Calculated properties

At the HSE06 level, A-type La₂O₃ (shear strain of +3% between the [11̄00] and [0001] directions) shows an effective mass of electrons of 1.02 m_0. According to HLE17, Cs2HfBr5I in I4mm (+2% biaxial strain in the (110) plane, other dimensions held) (remark: doubtful) has an effective mass of electrons of 2.89 m_0. At the r2SCAN+rVV10 level, rhombohedral WCl₆ in R3̄ (4.5 GPa) (remark: doubtful) shows an effective mass of electrons of 0.98 m_0. At the LDA level, trigonal InSnGaF₆ in P3 shows an effective mass of electrons of 0.59 m_0.